compound & symmetry & method & mean electron mass [m_e] \\
\hline
K2LiPaTe4 & P2/m & r2SCAN+rVV10 & 11.00 \\
KLi2Cu3As2 & R-3m & r2SCAN & 0.19 \\
C13H10BrNO2 & P-1 & r2SCAN+rVV10 & 5.60 \\
Zn$_3$Mn$_3$O$_8$ & C2/m & r2SCAN+U & 0.93 \\
AgPd2O3 & P-3m1 & r2SCAN & 0.68 \\
NaAgC$_2$ & P4/mmm & r2SCAN & 0.37 \\
Cd$_2$GeP$_4$ & Pnma & r2SCAN & 0.40 \\
MgMnSnCl$_6$ & P$\bar{3}$1c & r2SCAN+U+rVV10 & 1.20 \\
C12H11Cl2HgNO3 & P-1 & r2SCAN+rVV10 & 6.20 \\
TaSbF$_{10}$ & P$\bar{1}$ & r2SCAN+rVV10 & 1.40 \\
Cs2PdCl6 & Fm-3m & r2SCAN+rVV10 & 0.92 \\
AuIrF$_6$ & P$\bar{1}$ & r2SCAN & 4.30 \\